DFT results

Compound & Symmetry & System & Method & Remark & Result \\
\hline
Rb2TiCl6 & R-3 & on the lattice of Rb2ZrCl6 & SG4 & - & mean clamped-ion dielectric constant 3.150; n∞ (orientational average) 1.775; optical anisotropy Δn (ne − no) 0.001 \\
Pt5Ag & P4/mmm, no. 123 & - & r2SCAN & - & E_form 0.0 eV per atom \\
Ga2Al4N3As3 & Cm, no. 8 & under uniaxial strain of -0.8% in the [100] direction & HSE06 & - & V/N 16 Å^3/atom \\
Ba2ZnNAs & P21/m, no. 11 & - & r2SCAN & - & softest optical mode frequency at q = 0 (negative if unstable) 56.14 cm^-1; direction-averaged lattice contribution to the thermal conductivity at room temperature 2.375 W m-1 K-1; direction-averaged lattice contribution to the thermal conductivity at room temperature with every element isotopically pure 2.387 W m-1 K-1 \\
ZB gallium(III) arsenide & - & strained +4.5% in shear between [001] and [110] & bond-order (force field) & - & E_strain 6.870 meV/atom; shearing stress 2.151 GPa \\
Mg3Pd4Zn2 & P-3m1, no. 164 & - & PBEsol & - & near-Fermi-level density of states (DOS, window half-width ≈ 0.2 eV) 0.314 states/eV per atom \\
K2FeGeTe4 & I-42m, no. 121 & under uniaxial strain of +1% in the [001] direction & r2SCAN & doubtful & softest optical mode frequency at q = 0 (negative if unstable) -262.5 cm^-1 \\
MgCuInS3 & Cm, no. 8 & - & r2SCAN & - & E_form -1.0 eV per atom \\